| Crystal | Space group | System | Functional | Result |
|---|---|---|---|---|
| Ta4N5 | I4/m | Sb migration by the interstitial mechanism | DFT-r2SCAN | QB(Sb, TS) from Bader charge analysis 1.99 e; μ(Sb) at the transition state 0 Bohr magnetons; saddle-point relaxation volume 20.4 Å^3; closest Sb-N contact in the saddle-point configuration 2.15 Å |
| hexagonal zirconium diboride (ZrB2) | #191 | antimony hopping between interstitial positions | DFT-r2SCAN | net atomic charge of Sb from Bader analysis, lowest-energy state -0.75 e; magnetic moment of Sb in the lowest-energy state 0 Bohr magnetons; defect-induced volume change upon relaxation, lowest-energy state 33.2 Å^3; minimum Sb-B distance in the ground state 2.14 Å; minimum Sb-Zr distance in the ground state 2.68 Å |